At the r²SCAN level, orthorhombic perovskite gadolinium orthogallate shows an angular deviation δθ from collinearity for the nearest twisted spin pair in the magnetic spiral of 0.00 deg and a twist rate of the spin spiral of 0 ° per nm.